Within DFT (PBEsol), BaSi4O9 (C2) is found to have a formation energy of -2.90 eV/atom. Ta2CrCu (P4/mmm) was studied in RPA@r²SCAN, where its formation energy equals 0.08 eV/atom. VNaBr6 (F-43m) was studied in HSE06 hybrid DFT, where its formation energy equals -0.93 eV/atom. Within MACE-MPA-0 (machine-learned potential), AgCo3Ca2 (R-3m) is found to have a formation energy of 0.09 eV/atom. BiCa4Se2Cl (I4/mmm) was studied in DFT (PBEsol), where its formation energy equals -1.71 eV/atom. BiAsOS2 (P4/nmm) was studied in PBEsol+D3 (remark: doubtful: it includes the strain energy of another functional's geometry), where its formation energy equals -0.65 eV/atom. Within DFT (PBEsol), rhombohedral NbLiO3 (R3c) is found to have a formation energy of -2.68 eV/atom. In experiments on it, the formation enthalpy is -1365.2 kJ/mol (hexagonal, 298 K). Al2Co3Mn (P-3m1) was studied in OFR2 (remark: doubtful: it includes the strain energy of another functional's geometry), where its formation energy equals -0.46 eV/atom. Within r2SCAN meta-GGA, Au2TaNb2 (I4/mmm) is found to have a formation energy of -0.18 eV/atom. Within rev-vdW-DF2, NaHTe (P4/nmm) is found to have a formation energy of -0.34 eV/atom. Ga2V6C (I4/mmm) was studied in r2SCAN meta-GGA, where its formation energy equals -0.34 eV/atom. Sn3Fe3Mn2 (Pmmm) was studied in DFT (PBEsol), where its formation energy equals 0.18 eV/atom. CuSO4 (C2/c) was studied in vdW-DF-cx (remark: doubtful: it includes the strain energy of another functional's geometry), where its formation energy equals -1.10 eV/atom. Experimentally, CuSO4 (orthorhombic, Pnma) has a formation enthalpy of -769.9 kJ/mol (298 K). Within MACE-MPA-0 (machine-learned potential), Mg2PtO4 (Cmmm) is found to have a formation energy of -1.95 eV/atom. Within PET-OMat-S (machine-learned potential), PtNb2S6 (C2/m) (remark: doubtful: it includes the strain energy of another functional's geometry) is found to have a formation energy of -0.72 eV/atom. Zn2CdSnO4 (P3m1) was studied in PBEsol+D3(BJ) (remark: doubtful: it includes the strain energy of another functional's geometry), where its formation energy equals -1.16 eV/atom. Within MACE-MPA-0 (machine-learned potential), Mn2BeSe2Te (P3m1) (remark: not the ground state) is found to have a formation energy of -0.38 eV/atom. La2AsSe (Fmmm) was studied in DFT-LDA (remark: doubtful: it includes the strain energy of another functional's geometry), where its formation energy equals -1.82 eV/atom. InBNSb (P3m1) was studied in HSE06 hybrid DFT (remark: doubtful: it includes the strain energy of another functional's geometry), where its formation energy equals 0.43 eV/atom. Within DFT (PBEsol), Mg2GeTe4 (I-42m) is found to have a formation energy of -0.41 eV/atom. Within PET-OMat-S (machine-learned potential), GaNiCoTa (P-42m) is found to have a formation energy of -0.32 eV/atom. Hf2Au2Al3Ga (Fmmm) was studied in DFT (PBEsol), where its formation energy equals -0.52 eV/atom. SiO2 (I4_1/amd) was studied in DFT (PBEsol), where its formation energy equals -2.76 eV/atom. In the lab, SiO2 (amorphous, glass) shows a formation enthalpy of -903.49 kJ/mol, or -3.1213 eV/atom. ZnPb2SSe2 (Cmc2_1) was studied in DFT (PBEsol), where its formation energy equals -0.53 eV/atom. Within SevenNet-0 (machine-learned potential), Sn3TlY12 (P4/mmm) is found to have a formation energy of -0.39 eV/atom. C9H5N (P-1) was studied in rVV10, where its formation energy equals 0.20 eV/atom. Within PET-OMat-S (machine-learned potential), PtRhV4 (F-43m) is found to have a formation energy of -0.26 eV/atom. Cu2Mn2N (P4/mmm) was studied in DFT (PBEsol) (remark: doubtful), where its formation energy equals 0.22 eV/atom. Within AM05, NiPt4CrP (P4/mmm) (remark: doubtful: it includes the strain energy of another functional's geometry) is found to have a formation energy of -0.31 eV/atom. Within PET-OMat-S (machine-learned potential), Al4Cu2Fe (R-3m) (R-3m chemical order, 50% hetero-pairs) is found to have a formation energy of -0.22 eV/atom. Within PET-MAD-S 1.6 (machine-learned potential), Al3IrTa2 (P6_3/mmc) is found to have a formation energy of -0.64 eV/atom. ordered Mg0.25Cd0.75S (R-3m) was studied in DFT (PBEsol), where its formation energy equals -0.77 eV/atom.